Computed values

formula	symmetry	case	theory	remark	result
gaseous PCl2(NEtMe)	-	name: dichloro(ethylmethylamino)phosphine	CCSD(T)//ωB97X-D3(BJ)	not checked against measurements	vertical IE 9.32 eV; adiabatic EA 0.77 eV; VDE of the anion 3.04 eV
a-SiN:H with 20 at.% H (Si$_{44}$N$_{62}$H$_{26}$ model)	-	reaction Si-H + CH3OH → Si-OCH3 + H2 of one molecule with one Si-H bond, at one 1.48 Å bond picked as typical, with the attacked Si bonded to 1 H and 3 N, and the leaving H to 1 Si	r2SCAN+rVV10	the glass is a bond-switching model	ΔE$_{ZPE}$ (free gas + empty glass → pre-reactive complex) 0.11 eV; ZPE(TS) − ZPE(free gas) − ZPE(empty glass) -0.03 eV; ZPE correction to the reaction energy (relative to the free gas and the empty glass, by-product removed to the gas phase) -0.16 eV
Al3Sc	Pm-3m	Al vacancy	PBEsol + dilute-defect thermodynamics	the same calculation in r2SCAN missed its lab check on diffusion in compounds	effective formation energy at 300 °C in the stoichiometric crystal 1.29 eV; Arrhenius formation energy at 300 °C in Al-rich material (0.2 at.% excess Al) 1.71 eV; Arrhenius formation energy at 300 °C in Sc-rich material (0.2 at.% excess Sc) 0.87 eV
ZrCl$_{4}$ adsorbed on clean Ge(100)-(2×2), primitive cell, buckled dimers	-	coverage 0.78 per nm², intact	r2SCAN+rVV10	-	shortest interfacial Zr-Ge bond, adsorbate Zr to substrate Ge 2.74 angstrom; shortest interfacial Cl-Ge bond, adsorbate Cl to substrate Ge 2.50 angstrom; largest change in Zr-Cl bond length on adsorption 0.189 angstrom